Simulation summary

formula	symmetry	case	functional	remark	result
amorphous InGaZnO4 cooled from the melt at 3 K/ps	-	O atom (of a hydroxyl; neighbours Zn at 1.97 Å (which has 4 O), Zn at 2.05 Å (4 O), In at 2.23 Å (6 O); H at 0.988 Å; 0.99 Å from the defect) at interstitial H (charge +1; as a hydroxyl; nearest metals In at 2.3 Å, Zn at 2.4 Å, Zn at 2.4 Å, Ga at 2.7 Å and In at 2.8 Å), 1 eV broadening, energy scale calibrated to ZnO's measured peak	LAK with a full core hole on r2SCAN geometries	such values missed their lab check; a learned potential made the glass; includes a lasting rearrangement of the glass	photon energy at which the O K-edge absorption cross section first reaches 0.25 Mb 533.75 eV; E_centroid (O K-edge XAS, 528–548 eV) 539.51 eV; O K-edge XAS peak position (1st of 2 peaks) 537.5 eV; energy of the 2nd of 2 maxima in the oxygen K-edge X-ray absorption spectrum 539.2 eV
one added water molecule (whole or as two hydroxyls) in amorphous Ga-Zn oxide (Ga:Zn = 5:1)	-	at a site beside a void where it rests at charge 0 as two hydroxyls, with O bonded to Ga at 1.90 Å, Ga at 1.93 Å, Zn at 2.18 Å, and O bonded to Ga at 1.89 Å, Fermi level at the conduction band minimum, against water vapour	HSE	a learned potential made the glass; not checked against measurements, and a related check on crystals missed; without dispersion; one site in one model; includes a lasting rearrangement of the glass	energy of formation for charge state 0 -0.60 eV
monoclinic (P21/c) ZrO2 with La on 12.5% and Ti on 6.25% of cation sites and compensating vacancies on 3.12% of O sites	-	stress-free, one quasi-random Zr26La4Ti2O62 cell	r2SCAN+rVV10	-	Bader charge of La (average) 2.15 e; Bader charge of Zr (average) 2.67 e; Bader charge of Ti (average) 2.33 e; Bader charge of O (average) -1.33 e
amorphous In-Ga-Zn oxide (In:Ga:Zn = 5:1:3)	-	H atom (of a hydroxyl; nearest O at 0.985 and 1.72 Å; its O has Zn at 2.04 Å (which has 5 O), In at 2.13 Å (6 O), In at 2.47 Å (4 O)) at interstitial H (charge -1; as a hydroxyl; nearest metals Zn at 2.4 Å, In at 2.5 Å, In at 2.6 Å, In at 2.9 Å and In at 3.1 Å)	HSE06 on r2SCAN geometries	such values missed their lab check, which had only other elements; a learned potential made the glass; it may ionize in a larger cell; metals trap two of the electrons, and in HSE06 such forms are almost never as stable as charge +1; includes a lasting rearrangement of the glass	²H quadrupolar coupling constant (C_Q) 0.236 MHz; asymmetry parameter of the nuclear quadrupole interaction 0.07
alpha-SnO	-	Zn on the Sn site	r2SCAN+rVV10 with HSE06 band edges	this method missed its lab check	sole stable charge state 0.00 e
O3 on clean β-Ga2O3(010)	-	coverage 0.73 per nm², intact	r2SCAN+rVV10	the program warned about an electronic state; the gap nearly closes, so it's sensitive to the cell and method; the surface is metastable, as it has a lower form	change in nonlocal dispersion energy on adsorption -0.19 eV; ΔZPE_ads 0.04 eV; highest harmonic ν̃ of the adsorbate 1073 cm⁻¹
diamond cubic Si	Fd-3m	interstitial Ru, charge -1, spin 1/2, about D2d symmetry, nucleus: Si with 4 Si at 2.36 Å, 6.09 Å from the atom with the most spin, mean of 8 alike	HSE	the isotropic part lacks core polarization	A_iso(²⁹Si) 4.38 MHz; b(²⁹Si) (A∥ = a + 2b) -0.24 MHz
2H-WSe2	-	H on the Se site	HSE	this method missed its lab check on levels	zero-phonon transition energy for hole capture by the q = -1 defect 1.04 eV; lattice relaxation energy for hole capture by the -1 charge state 0.09 eV; mean phonon energy of the q → q + 1 hole-capture transition with q = -1 19 meV; lower bound on the electron–phonon coupling strength (Huang–Rhys S) for hole capture at defect charge -1 5.0; classical barrier for nonradiative hole capture in charge state -1 2.40 eV; PL band maximum ħω_max for radiative capture of a VBM hole in charge state -1 0.94 eV
reaction RuOF4(g) + 3 CH3OH(g) → Ru(s) + 2 CF2O(g) + CO2(g) + 6 H2(g)	-	-	ωB97M(2) with measured sublimation enthalpies	the same calculation in ωB97M-V missed its lab check	ΔH_r at 298 K -2.27 eV
Ca-doped polar orthorhombic Hf0.5Zr0.5O2 (Pca2₁) with Ca on 3.12% of cation sites and charge-compensating vacancies on 1.56% of O sites	-	(111) film at +1% biaxial strain, one quasi-random Zr16Hf15CaO63 cell, uniform polarization reversal with the polar and spacer layers swapping roles	DFT-LDA	not checked against measurements	ΔE_sw (switching barrier) 46.3 meV per formula unit; relative energy of the reversed state (initial state = 0, dopants not redistributed) 15.8 meV per formula unit; c-axis spontaneous polarization, half the polarization change on switching 50.3 μC/cm2
4H-SiC(0001), with one OH on each top Si atom	-	band of the bend of OH bonded to Si (the higher in wavenumber of 2 such; one mode per cell), 1.0 nm² cell	GGA-PBEsol	not checked against measurements; an idealized termination	IR intensity per cell with the field normal to the surface 390 km/mol
W2N (tungsten nitride)	I4_1/amd, tetragonal	Ta interstitial	PBEsol on r2SCAN geometries	not checked against measurements; the host's order may not be its lowest; it pushes an atom of W off its site	E_sol(Ta) vs. bulk Ta 7.59 eV
gas-phase reaction MgCp(SMe) → MgCp + SMe	-	-	r2SCAN-D4//PBE0-D3(BJ)	not checked against measurements	BDE_298 301.8 kJ mol⁻¹
180° DW on (21-30) in wurtzite-type Al0.083Ga0.917N	-	an IDB* with a kink every 2½ cells, whose step moves those kinks, one random arrangement of 216 sites	PBEsol on r2SCAN+rVV10 geometries	not checked against measurements	domain wall energy 358 mJ/m²
bare TiN(100) slab	-	reaction [C4H10O3P]* + Mo(cht)(CO)3 → [C4H10O3P]Mo(cht)(CO)2* + CO (Mo(cht)(CO)3 = tricarbonyl(cycloheptatriene)molybdenum) at a full inhibitor layer of butylphosphonic acid (bound by BuPO3H2 → PC4H10O3* + ½ H2; 5.6 per nm²), less one molecule per cell,, 1.78 nm² cell	r2SCAN+rVV10	not checked against measurements; a higher saddle may lie on the way; a spectator ligand has slipped on or left its metal; its electronic state is in doubt	activation energy from the adsorbed state 3.40 eV
gaseous Ti(NMe2)(OH)⁻	-	doublet, anion of: (dimethylamido)(hydroxo)titanium	PBE0-D3(BJ)//ωB97X-D3(BJ)	-	E_el(quartet) − E_el(doublet) 0.24 eV
amorphous WO3 slab with a surface OH density of 4.1 per nm², modeling the native oxide on tungsten	-	full inhibitor layer of acetic acid (bound by AcOH + OH* → C2H3O2* + H2O), 1.46 nm² cell, 3.4 molecules per nm²	r2SCAN+rVV10	another form might fill its gaps; one patch of a glass that a learned potential made	mean O-W bond length to the surface 1.91 Å; mean Bader charge of the largest adsorbed fragment of a molecule -0.52 e; change in surface dipole moment per simulation cell from the uninhibited surface (positive when its positive end faces outward) 0.21 e Å
single-layer ZrS2 stacked on single-layer GaSe in the parallel AbbA CaB arrangement	-	sites lettered from the bottom, anions in capitals, strained to a common lattice	rev-vdW-DF2	not checked against measurements	electrostatic potential step Δφ across the slab (vacuum above minus below) -4.3 mV; ω_shear (rigid layers) 12.4 cm⁻¹; ω_LBM (rigid layers) 31.2 cm⁻¹
pristine (001) facet of C54-type TiSi2	-	C atom (bonded to H, 2 C and Hf; one of 2 alike) of intact adsorbed HfCp(NMe2)3, coverage 0.64 per nm²	r2SCAN on r2SCAN+rVV10 geometries	the thin slab distorts; the surface is metastable, as it has a lower form; partly dissociated, with a bond stretched by over 18%	ground-state partial charge on C from Bader analysis -0.28 e; Bader charge of C with the core hole (hole charge included) -1.33 e; number of electrons gained by the adsorbate on core-hole formation from Bader analysis, which overestimates the charge transfer 0.65
flake-C13 adsorbed on Mo(110)	-	flake-C13: three fused rings of six bare carbon atoms, around one that they share	r2SCAN+rVV10//rev-vdW-DF2	the same calculation in rev-vdW-DF2 missed its lab check	reaction energy of formation from gaseous CH4 and gaseous H2 18.88 eV
CoSi2(111) (bare, Si-Co-Si termination)	-	Si atom (in CH3Cl2Si; bonded to C and 2 Cl, and to Co of the surface) of reacted SiMeCl3 (split into CH3Cl2Si (on Co and Si) and Cl (on Co and Si)), coverage 0.91 per nm²	r2SCAN ΔSCF on r2SCAN+rVV10 geometries	its lab check passed, but had no case like this; other products may be lower	Si 2p3/2 core-level binding energy relative to E_F (calibrated against one experimental peak) 101.03 eV; XPS chemical shift of Si 2p3/2 from the substrate component 1.64 eV; initial-state contribution to the substrate-referenced silicon 2p3/2 binding-energy shift 1.00 eV; final-state term of ΔE_B(Si 2p3/2) relative to the substrate peak 0.64 eV
amorphous In-Ga-Zn oxide (In:Ga:Zn = 2:1:1)	-	In atom (bonded to 6 O at 2.14 to 2.29 Å), defect-free, quenched sample 5	HSE06 on r2SCAN geometries	such values missed their lab check, which had only other elements; a learned potential made the glass; the sign means little, as η is near 1	¹¹⁵In NQCC (C_Q) 97 MHz
aqueous cleavage of the Si-O bond of Si(CH=CH2)(OH)2-OSiH3 (a cluster model of a low-k film or a silane's monolayer) by HF2⁻	-	3 further explicit waters, etchant at 1 mol/L, associative path	r2SCAN-D4/SMD//B3LYP-D4	this method missed its lab check; the change with temperature is unreliable	log10 of the per-bond transition state theory rate in s⁻¹ at 80 °C in 1 M etchant 5.0
aqueous cleavage of the Si-As bond of Si(OH)3-AsH2 (a cluster model of arsenic-doped silicon) by OH⁻	-	3 further explicit waters, etchant at 1 mol/L, associative path	ωB97M-V/SMD//B3LYP-D4	this method missed its lab check	ΔG‡(25 °C, largest rise from reactants or any earlier minimum) 54.9 kJ mol⁻¹; log10 of the per-bond transition state theory rate in s⁻¹ at 25 °C in 1 M etchant 3.2; log_10 of the per-bond second-order Eyring rate constant (M⁻¹ s⁻¹) at 25 °C in the dilute limit 5.4
gas-phase DEA pathway from La(OH)2 to the fragment anion OH⁻ and its neutral counterpart La(OH)	-	-	B2GP-PLYP-D3(BJ)//ωB97X-D3(BJ)	not checked against measurements	thermodynamic threshold (T = 0 K) 3.43 eV
gaseous Cd(OH)⁻	-	singlet, anion of: hydroxocadmium	ωB97X-D3(BJ)	-	Cd–O separation 2.214 Å
Ge	Fd-3m, cubic	under a constant hydrostatic pressure of 8 GPa, in tension along [111], other stresses relaxed, stress and strain counted from the hydrostatic state	r²SCAN	-	ρv² of the slowest elastic wave at 17.5% elongation 14.1 GPa
Ni(CO)_ads → Ni_ads + CO_ads on nickel (111)	-	-	rev-vdW-DF2	this method missed its lab check; the saddle has no imaginary mode on a rigid slab	energy barrier for the surface reaction from the adsorbed initial state 0.09 eV
adsorbed NH3 on the Ni-terminated (100) surface of δ-Ni2Si (axis setting b < a < c)	-	1.05 nm² cell	harmonic free energies on optB88-vdW//rev-vdW-DF2	not checked against measurements; rough, and ignores reactions	equilibrium surface density of the adlayer, 200 °C, 10 Pa NH3 1.0 per nm²; equilibrium surface density of the adlayer, 300 °C, 10 Pa NH3 0.0 per nm²; equilibrium surface density of the adlayer, 400 °C, 10 Pa NH3 0.0 per nm²
ferroelectric orthorhombic (Pca2_1) ZrO2(001) sandwiched between short-circuited Si-terminated NiSi2(001) electrodes	-	8 cation planes thick, fluorite-type NiSi2 strained to fit the film, abrupt single-domain model, polarization counted from cubic fluorite	PBEsol with a finer k-mesh on r2SCAN+rVV10 geometries	the same calculation in HSE06 missed its lab check; the electrode is strained by up to 5.8%; an electrode reconstructed	electron barrier height for polarization directed away from the interface 0.97 eV; Φ_n (P pointing toward the interface) 0.86 eV; hole Schottky barrier height with polarization pointing away from the interface 2.84 eV; hole Schottky barrier height with polarization pointing toward the interface 2.95 eV
gaseous MoPhCl5	-	name: pentachloro(phenyl)molybdenum	ωB97M-V//ωB97X-D3(BJ)	-	Mo 4d AO contribution to the excess-electron MO (optimized anion) 66 %; Cl 3p AO contribution to the excess-electron MO (optimized anion) 28 %; RMS radius of the excess-electron orbital in the relaxed anion 1.7 Å
third transition state in the aqueous cleavage of the Si-O bond of SiF2-O in the ring SiF2O(SiH2O) (a cluster model of strained SiO2) by HF	-	3 further explicit waters, etchant at 1 mol/L, associative path; at this point: Si-O breaks	ωB97M-V/SMD//B3LYP-D4	-	Wiberg bond index of the Si–O bond to the leaving group 0.24; charge of the central Si in Knizia's intrinsic atomic orbital scheme 1.99 e; leaving-oxygen IAO charge -0.89 e